Q: What does r2SCAN+rVV10 give for rhombohedral SnHfO3 (No. 148) (+3% biaxial strain in the (0001) plane) (remark: doubtful: two programs disagree under rev-vdW-DF2)?
A: The unit-cell parameter c is 19.61 angstrom.

Task: estimate the DFT (PBEsol) result for hexagonal CaIn2 (No. 194) (+1.5% biaxial strain in the (10-10) plane).
Answer: unit-cell parameter c 7.752 angstrom, ρ 5.582 g cm⁻³, average nearest-neighbor distance 3.006 angstrom, minimum first-shell distance around Ca 3.215 angstrom, longest center-to-vertex distance in the Ca coordination polyhedron 3.876 angstrom and out-of-plane strain normal to (10-10) -0.887 %
In experiments on unstrained CaIn2 (CaIn2 type, P63/mmc), a = 4.9, c = 7.75 Å.